Computed values

When the reaction Al(C2H5)(Cp)* → Al(Cp)* + C2H5* on Al-terminated D023-ZrAl3(110) is calculated with harmonic transition-state theory on RPBE//rev-vdW-DF2 (remark: no saddle, as the path falls straight to the products), the log10 of the forward rate constant in s⁻¹ (200 °C) is 12.9, the log10 of the forward rate constant in s⁻¹ (300 °C) is 12.8, the log10 of the forward rate constant in s⁻¹ (400 °C) is 12.8 and the log10 of the backward rate constant in s⁻¹ (300 °C, per site at unit coverages) is 8.9.